| Crystal | Method | Remark | Result |
|---|---|---|---|
| dissociation of Mo(NH2)(CO)2* into Mo(NH2)(CO)* and CO* on Mo/N-terminated β-Mo2N(001) | rev-vdW-DF2 | - | breaking Mo-C bond distance at the TS 2.46 angstrom; ν_imag of the transition state (magnitude, slab frozen) 33 cm^-1; Bader charge on the adsorbate in the transition state (net) -1.61 e; zero-point energy contribution to the forward activation barrier 0.02 eV |
| Mo(CO)2(a) → Mo(CO)(a) + CO(a) on the molybdenum (321) surface | rev-vdW-DF2 | the saddle has no imaginary mode on a rigid slab | breaking Mo-C bond distance at the TS 2.92 angstrom; Bader charge on the adsorbate in the transition state (net) -2.00 e; zero-point energy contribution to the forward activation barrier 0.00 eV |